* atomic N adsorbed on Ir(111) precovered with 3.9 N per nm², 1.03 nm² cell: optB88-vdW//rev-vdW-DF2 (remark: the same calculation in rev-vdW-DF2 missed its lab check on clean surfaces) formation energy relative to NH3(g) and H2(g) 1.01 eV, ΔE_ads relative to the clean surface (positive = weaker adsorption) 0.50 eV